First-principles data

compound; symmetry; case; method; remark; result
Y₅As₄Te; No. 71; -; r2SCAN+rVV10; -; "density 5.72 g/cm³; energy above competing phases 15 meV/atom; cohesive energy 5.46 eV/atom; states at Fermi level 0.19 per eV per atom"
GaAgPt₂; No. 123; -; r2SCAN, from the Fermi surface; -; mean plasma frequency 6.96 eV
HfPrF₇; No. 4; -; r²SCAN; 4f moments left out; net moment 0.00 μB/atom
MgCu₂GeSe₄; No. 121; -; r²SCAN; -; static permittivity 11.6
CaV2O5; Pmmn; -; r2SCAN with the gap of HSE06, with independent particles; -; "film's extinction coefficient k at 365 nm 0.07; film's refractive index n at 365 nm 2.24"
Mn₂CaAs₂; No. 164; -; r²SCAN; -; "density 4.62 g/cm³; energy above competing phases -117 meV/atom; cohesive energy 3.77 eV/atom"
NiMnIn2O6; P21/c; -; HSE; -; volume 10.3 Å³/atom
Ga₂CuAsTe₂(001) surface; No. 119; -; r2SCAN+rVV10; -; ionization energy 4.68 eV
cerium scandium borate; No. 155; -; HSE; -; theoretical least direct gap 4.79 eV
GaCdAgTe₃; No. 8; temperature: 300; HSE; -; "lattice thermal conductivity in its best direction at 300 K by the Boltzmann equation in HSE06 2.45 W/(m K); mean lattice thermal conductivity with one isotope of each element at 300 K by the Boltzmann equation in HSE06 2.30 W/(m K); share of the heat-carrying phonons' scattering that is by four-phonon collisions at 300 K by the Boltzmann equation in HSE06 21.3 %; free path beyond which half of the heat is carried at 300 K by the Boltzmann equation in HSE06 97.2 nm; lattice thermal conductivity along a at 300 K by the Boltzmann equation in HSE06 2.27 W/(m K); lattice thermal conductivity along b at 300 K by the Boltzmann equation in HSE06 2.45 W/(m K)"
Ga₃ZnPu₂; No. 194; -; r²SCAN; -; "ratio of the second-greatest to the greatest of the three principal plasma energies 1; share of sunlight that a flat surface absorbs 39 %; transmittance of daylight through a film 10 nm thick 21 %; plasmonic quality −ε1/ε2 at 633 nm 0.09; reflectance at 633 nm 58 %; contrast of the reflectance between polarisations at 633 nm 0 points"
SnCa₄S₅; No. 139; -; HSE; -; "theoretical least direct gap 0.76 eV; density 3.11 g/cm³; energy above competing phases 26 meV/atom"